Calculated properties

With HSE06+BSE, we obtain for SeS (selenium monosulfide) in P1, No. 1 a binding energy E_b of the lowest-energy direct exciton of 0.494 eV and an energy of the first bright exciton of 2.486 eV.

Calculations on Mo1 N1 V2 in P4/nmm, No. 129 with DFT (PBEsol) yield a min. optical phonon freq. at Γ (imag. as negative) of 93.76 1/cm.

With SevenNet-l3i5 (machine-learned potential), we obtain for Ag1 Hg1 Li1 Se4 Si1 in I-4, No. 82 an average volume per atom of 26.0 Å³ per atom.

With DFT (PBEsol), we obtain for Br1 Cl3 Cs1 O1 Ta1 in P1, No. 1 a bulk modulus of 10 GPa.

With PBEsol+SOC, we obtain for C1 Ge1 Si1 Sn1 in P3m1, No. 156 a density of electronic states g(E) within roughly 0.2 eV on either side of the Fermi level of 0.064 states/eV per atom.

With r2SCAN meta-GGA, we obtain for ScInN2 in P4/nmm a hole effective mass (harmonic mean over directions) of 0.508 m_e.

Calculations on Ca1 S3 Sr2 in P-3m1, No. 164 with DFT (PBEsol) yield an average volume per atom of 25.2 Å³ per atom.

With AM05, we obtain for Mn1 Pt4 Ti2 V1 in Cmmm, No. 65 (remark: doubtful: it includes the strain energy of another functional's geometry) an enthalpy of formation of -0.68 eV/atom.

With r²SCAN+rVV10, we obtain for Co1 Cu3 Ni1 Ta1 in R3m, No. 160 an average volume per atom of 11.9 Å³ per atom.

With PET-OMat-S (machine-learned potential), we obtain for La2AgCu3 in Pmm2 a G_VRH of 13.63 GPa, a polycrystalline Young's modulus (Hill) of 38.10 GPa, a Voigt-Reuss-Hill Poisson ratio ν_VRH of 0.398, a longitudinal acoustic velocity (polycrystalline average) of 3.324 km/s, a transverse sound velocity v_t of the polycrystalline aggregate of 1.368 km/s and a θ_D from the mean sound velocity of 164.7 K.

With PET-OMat-S (machine-learned potential), we obtain for Sr2Se3 in I41md (at 4 GPa) (remark: without LO-TO splitting) an ω_max(Γ) of 206 1/cm.

With HSE06 hybrid DFT, we obtain for Al1 Bi3 In2 in Cm, No. 8 (lattice fixed to that of In2AlSb3) a theoretical E_g of 0.00 eV.

Calculations on InSnSb in F-43m (on the lattice of AgSnSb) with PBEsol+D3 yield a density of electronic states g(E) within roughly 0.2 eV on either side of the Fermi level of 0.566 states/eV per atom and a ⟨v_F⟩ of 11.51 10⁵ m/s.

With DFT (PBEsol), we obtain for Li3Bi in P63/mmc a min. optical phonon freq. at Γ (imag. as negative) of 37.93 1/cm.

Calculations on Bi1 S2 Ti1 in P-6m2, No. 187 ([11-20]–[0001] shear strain: +3.6%) with WC yield a density of electronic states g(E) within roughly 0.2 eV on either side of the Fermi level of 0.762 states/eV per atom, a spin polarization near E_F of -2.28 % and a largest on-site spin moment of 0.127 μ_B.

With PET-OMAD-S (machine-learned potential), we obtain for ordered Rb0.5Cs0.5ScS2 in P-6m2, No. 187 (remark: without LO-TO splitting) an ω_max(Γ) of 361 1/cm.

With HSE06 hybrid DFT, we obtain for SrTiPt in P4/nmm a bulk modulus of 46 GPa.

Calculations on zircon lutetium orthovanadate (+1.2% uniaxial deformation along [001]) with r2SCAN meta-GGA yield a min. optical phonon freq. at Γ (imag. as negative) of 99.76 1/cm, a relative permittivity ε_r (electronic contribution, averaged over directions) of 4.146, a mean long-wavelength refractive index of 2.036 and a refractive index difference n_e − n_o of 0.178.

Calculations on CoB (cobalt monoboride) in P6_3/mmc, No. 194 (lattice fixed to that of PtB) with PBEsol+SOC yield a density of electronic states g(E) within roughly 0.2 eV on either side of the Fermi level of 0.636 states/eV per atom and a largest on-site spin moment of 0.000 μ_B.

Calculations on ZnRuAs in P4/nmm with r2SCAN meta-GGA yield a phonon resistivity ρ_ph perpendicular to c at T = 300 K of 32.52 micro-ohm cm, a phonon-limited electrical resistivity ρ_c at 300 K of 55.52 micro-ohm cm, a λ_ep of 0.615 and a 300 K electron mean free path of 4.254 nm.

Calculations on Cl4 Ga1 O1 Os1 in C2/m, No. 12 with rVV10 yield an average volume per atom of 21.1 Å³ per atom.

Calculations on Lu2O3 (lutetia) in P-3m1, No. 164 (at 8 gigapascals) with HSE06 hybrid DFT yield a theoretical E_g of 5.85 eV. In the lab, Lu2O3 (cubic, Ia-3) at ambient pressure shows a band gap of 5.8 eV.

With r2SCAN meta-GGA, we obtain for F6 Ga1 Y1 in R-3, No. 148 an average volume per atom of 15.0 Å³ per atom.

Calculations on At3 Ba4 Br1 H4 in I4mm, No. 107 with r2SCAN meta-GGA yield a mass density of 5.814 g/cm³, an avg. NN distance r_NN of 2.988 Å, an a-axis lattice constant of 6.675 Å, a c-axis lattice parameter of 16.20 Å and an average Br-site bond length (9 nearest neighbors) of 3.441 Å.